Calculated properties

HfSnSe$_{2}$Te$_{2}$(100) slab (C2/m), 18.6 Å film; DFT (PBEsol); work function Φ 5.3 eV
Ti$_{4}$AlN$_{3}$ MAX phase, Ta$_\text{Al}$, 25% Ta; DFT (PBEsol) (remark: doubtful); total magnetization of the cell 0.106 μ_B; max. atomic spin moment m$_{s}$ 0.017 μ_B
WMoVSe$_{6}$ (Cm), two-dimensional crystal, 2 layers; r2SCAN+D3(BJ); mean nearest-neighbour (NN) spacing 2.500 angstrom; thickness excluding van der Waals radii 9.837 angstrom; mean interlayer distance 6.450 angstrom
Ca$_{2}$MgAsSb (Cmc2$_{1}$); hybrid DFT (HSE06); unit-cell edge length a 4.412 angstrom; lattice parameter b 16.55 angstrom; cell length c 7.680 angstrom; density 3.568 g/cc; mean nearest-neighbour (NN) spacing 2.821 angstrom; average distance between Sb and its 8 nearest neighbours 3.160 angstrom
TiNbGa$_{6}$ (P4/mmm), Pb$_\text{Ga}$ (next to 8 Ga and 4 Nb), 1 in 24; PET-MAD-S 1.6 (machine-learned potential); energy of substitution 2.1 eV
CsBiSTe (R3m), V$_\text{Te}^{×}$, 28-atom cell; r2SCAN0; calculated largest E$_{g}$ near the Fermi energy 2.584 eV; calculated gap between the highest occupied and lowest unoccupied levels 2.584 eV
PbCd5S6 (Pm), As substituting for S (site 1 of 6), 1 in 12; MS-PBEl; calculated largest E$_{g}$ near the Fermi energy 1.223 eV; calculated gap between the highest occupied and lowest unoccupied levels 0.000 eV
Ba$_{2}$Mg$_{3}$AlGe$_{4}$ (P-4m2); DFT (r2SCAN); density of states N(E) averaged over approximately E$_{F}$ ± 0.4 eV 0.158 states/eV per atom
MgLa$_{2}$Ni$_{4}$Ge$_{3}$ (P-4m2), Ni$_\text{La}^{×}$, 30-atom cell; BEEF-vdW; density of states N(E) averaged over approximately E$_{F}$ ± 0.4 eV 0.703 states/eV per atom
Ta2Pd (Fmmm), (100) surface, 12.7 Å film; rev-vdW-DF2; calculated electronic band gap 0.0 eV
Fe$_{2}$PtNi(100) slab (I-4m2), 7.3 Å film; hybrid DFT (HSE06); magnetization M 1.9 Bohr magnetons per atom
ordered LiCl$_{0.75}$Br$_{0.25}$ (Pm-3m), Pb$_\text{Li}$ (next to 6 Cl), 1 in 32; DFT (PBEsol); total magnetization of the cell 0.997 μ_B; max. atomic spin moment m$_{s}$ 0.291 μ_B
VCr3 (Cmcm), (001) surface, 6.0 Å film; optPBE-vdW; work function Φ 5.0 eV
Bi$_{2}$InS$_{4}$I (C2/m); hybrid DFT (HSE06); calculated electronic band gap 2.1 eV
MnCo3PtNi3 (Pmm2); DFT (PBEsol); density of states N(E) averaged over approximately E$_{F}$ ± 0.4 eV 1.355 states/eV per atom; spin polarisation near the Fermi level -24.08 %; max. atomic spin moment m$_{s}$ 2.813 μ_B
Fe2Pt9Zn (P4/mmm), neutral Pt-on-Zn antisite, 48-atom cell; DFT (r2SCAN); density of states N(E) averaged over approximately E$_{F}$ ± 0.4 eV 0.739 states/eV per atom; spin polarisation near the Fermi level -8.52 %; max. atomic spin moment m$_{s}$ 3.576 μ_B